DFT results

β-Ga₂O₃(010) prehydroxylated to 5.8 terminal and 5.8 bridging OH per nm² and then modified by exchanging 0.7 OH per nm² for F (in-plane supercell area: 1.37 nm2) was studied in RPBE//r²SCAN+rVV10, where its shift of the vacuum level from the unmodified surface (against the potential deep in the slab) equals 0.25 eV.
Within detailed balance with unit sticking on r²SCAN+rVV10//rev-vdW-DF2, C2H4 adsorbed on Cu(111) (remark: the same calculation in rev-vdW-DF2 missed its lab check on binding energies) is found to have a log10 of the desorption rate constant in s⁻¹ (200 °C) of 9.1, a log10 of the desorption rate constant in s⁻¹ (300 °C) of 10.2 and a log10 of the desorption rate constant in s⁻¹ (400 °C) of 10.9.
Within r²SCAN, LuPdSn in P6̄2m, hexagonal is found to have a lattice constant a of 7.511 Å and a lattice constant c of 3.830 Å. As measured, it has a = 7.513, c = 3.783 Å (Fe2P type).
Within PBE0-D3(BJ)/SMD//B3LYP-D4, the aqueous reaction in which F⁻ breaks the Ge-Ge bond of the Ge model cluster Ge(GeH₃)₃-GeH₃ (1 M etchant, +3 explicit H2O, direct reaction, no adduct formed) (remark: this method missed its lab check; the change with temperature is unreliable; ωB97M-V's barriers for Ge and SiGe are far above those from measured etch rates) is found to have a log10 of the Eyring rate per bond in s⁻¹ (80 °C, 1 mol/L of etchant) of -15.0.